{"formula": "4H polytype of SiC (P6₃mc) in which bismuth occupies 1.56% of the silicon sites (7.6×10²⁰ dopants per cm³)", "case": "neutral dopant in a periodic supercell, quasi-cubic site with 4 C neighbors, undoped r2SCAN lattice parameters, 3m site symmetry, without SOC", "xc": "HSE06 on r2SCAN geometries", "remark": "not checked against measurements; another form is close in energy, and other methods may prefer it; one dopant per cell can't show mixed charge states", "number of free carriers per dopant in the host's bands": 0.00}
{"formula": "N-doped Ge (Fd-3m, 8.1×10²⁰ cm⁻³, 1.85 at.% substitutional N)", "case": "non-SOC calculation, ordered array of neutral impurities, host at its undoped r2SCAN lattice constants, conduction band edge defined at L", "xc": "TASK on r2SCAN geometries", "remark": "not checked against measurements; one dopant per cell can't show mixed charge states", "number of free carriers per dopant in the host's bands": 0.00}
{"formula": "4H polytype of SiC (P6₃mc) in which germanium occupies 0.781% of the carbon sites (3.8×10²⁰ dopants per cm³)", "case": "neutral dopant in a periodic supercell, quasi-cubic site with 4 Si neighbors, undoped r2SCAN lattice parameters, 3m site symmetry, without SOC", "xc": "LAK on r2SCAN geometries", "remark": "not checked against measurements; another form is close in energy, and other methods may prefer it", "number of free carriers per dopant in the host's bands": 0.00}
{"formula": "C-doped Ge (Fd-3m, 2.0×10²⁰ cm⁻³, 0.463 at.% substitutional C)", "case": "non-SOC calculation, ordered array of neutral impurities, host at its undoped r2SCAN lattice constants, conduction band edge defined at L", "xc": "LAK on r2SCAN geometries", "remark": "not checked against measurements", "number of free carriers per dopant in the host's bands": 0.00}
{"formula": "In2O3 (Ia-3) with Lu on 6.25% of the In sites (1.9×10²¹ cm⁻³)", "case": "periodic array of neutral dopants, site beside 6 O, at the undoped r2SCAN lattice, site symmetry 2, no spin-orbit coupling", "xc": "HSE06 on r2SCAN geometries", "remark": "not checked against measurements; another form is close in energy, and other methods may prefer it", "number of free carriers per dopant in the host's bands": 0.00, "calculated gap between the doped cell's filled and empty bands (at the sampled k-points) [eV]": 2.752}
{"formula": "C-doped Si3Ge (P-4m2, 1.5×10²¹ cm⁻³, 4.17% of Si sites substituted)", "case": "ordered alloy, periodic array of neutral dopants, site beside 4 Si, at the undoped r2SCAN lattice, site symmetry -42m, no spin-orbit coupling", "xc": "HSE06 on r2SCAN geometries", "remark": "not checked against measurements; another form is close in energy, and other methods may prefer it", "number of free carriers per dopant in the host's bands": 0.00, "calculated gap between the doped cell's filled and empty bands (at the sampled k-points) [eV]": 0.854}
{"formula": "La-doped β-Ga2O3 (C2/m, 4.17% of Ga sites substituted, 1.6×10²¹ cm⁻³)", "case": "neutral dopant in a periodic supercell, site coordinated by 6 O, undoped r2SCAN lattice parameters, Cs site symmetry, without SOC", "xc": "DFT-r2SCAN", "remark": "not checked against measurements", "number of free carriers per dopant in the host's bands": 0.00}
{"formula": "tin-doped 4H-SiC (P6_3mc) containing 1.0×10²¹ cm⁻³ of substitutional Sn_Si (2.08% of that sublattice)", "case": "periodic supercell, dopant charge state q = 0, h site next to 4 C, undoped r2SCAN cell parameters, site point group 3m, SOC not included", "xc": "DFT-r2SCAN", "remark": "not checked against measurements; another form is close in energy, and other methods may prefer it", "number of free carriers per dopant in the host's bands": 0.00}
{"formula": "antimony-doped β-Ga2O3 (C2/m) at a doping level of 9.5×10²⁰ cm⁻³ (2.5% of the gallium sites)", "case": "neutral dopant in a periodic supercell, site coordinated by 6 O, undoped r2SCAN lattice parameters, Cs site symmetry, without SOC", "xc": "TASK on r2SCAN geometries", "remark": "not checked against measurements; one dopant per cell can't show mixed charge states", "number of free carriers per dopant in the host's bands": 0.00}
{"formula": "β-Ga2O3 (C2/m) with In on 8.33% of the Ga sites (3.2×10²¹ cm⁻³)", "case": "periodic array of neutral dopants, site beside 6 O, at the undoped r2SCAN lattice, no spin-orbit coupling", "xc": "DFT-r2SCAN", "remark": "not checked against measurements", "number of free carriers per dopant in the host's bands": 0.00}
{"formula": "InAs (F-43m) with P on 6.25% of the As sites (1.1×10²¹ cm⁻³)", "case": "periodic array of neutral dopants, at the undoped r2SCAN+rVV10 lattice, no spin-orbit coupling", "xc": "LAK on r2SCAN geometries", "remark": "not checked against measurements", "number of free carriers per dopant in the host's bands": 0.00}
{"formula": "gallium-doped 4H-SiC (P6_3mc) containing 3.0×10²¹ cm⁻³ of substitutional Ga_C (6.25% of that sublattice)", "case": "periodic supercell, dopant charge state q = 0, h site next to 4 Si, undoped r2SCAN cell parameters, site point group 3m, SOC not included", "xc": "DFT-r2SCAN", "remark": "not checked against measurements; another form is close in energy, and other methods may prefer it; one dopant per cell can't show mixed charge states", "number of free carriers per dopant in the host's bands": 0.00}
{"formula": "Ge-site-doped SiGe (F-43m) with 2.2×10²⁰ C atoms per cm³ (0.926% of that sublattice)", "case": "ordered-alloy model without spin-orbit coupling, periodic arrangement of neutral dopant atoms, undoped bulk r2SCAN cell dimensions", "xc": "DFT-r2SCAN", "remark": "not checked against measurements", "number of free carriers per dopant in the host's bands": 0.00}
{"formula": "4H polytype of SiC (P6₃mc) in which nitrogen occupies 1.56% of the silicon sites (7.6×10²⁰ dopants per cm³)", "case": "charge-neutral periodic doping, quasicubic site bonded to 4 carbon atoms, cell fixed to the undoped r2SCAN lattice, dopant site symmetry m, no spin-orbit interaction", "xc": "HSE06 on r2SCAN geometries", "remark": "not checked against measurements; another form is close in energy, and other methods may prefer it; one dopant per cell can't show mixed charge states", "number of free carriers per dopant in the host's bands": 0.00}
{"formula": "P42/mnm SnO2 with [Se_O] = 1.1×10²¹ cm⁻³ (2.08% of O sites)", "case": "periodic array of neutral dopants, at the undoped r2SCAN lattice, site symmetry m, no spin-orbit coupling", "xc": "TASK on r2SCAN geometries", "remark": "not checked against measurements; another form is close in energy, and other methods may prefer it", "number of free carriers per dopant in the host's bands": 0.00}
{"formula": "nitrogen-doped 4H-SiC (P6_3mc) containing 1.0×10²¹ cm⁻³ of substitutional N_Si (2.08% of that sublattice)", "case": "periodic supercell, dopant charge state q = 0, h site next to 4 C, undoped r2SCAN cell parameters, site point group 3m, SOC not included", "xc": "TASK on r2SCAN geometries", "remark": "not checked against measurements; another form is close in energy, and other methods may prefer it; one dopant per cell can't show mixed charge states", "number of free carriers per dopant in the host's bands": 0.00}